ωB97X-D3(BJ) gives gaseous NbO(OH)(OiPr)2 (name: hydroxodiisopropoxooxoniobium) a shortest centre–ligand Nb–O bond distance of 1.702 Å, a maximum centre-to-ligand Nb–O distance of 1.915 Å, a smallest oxygen–niobium–oxygen angle of 109 degrees and a widest O–Nb–O angle of 110 degrees.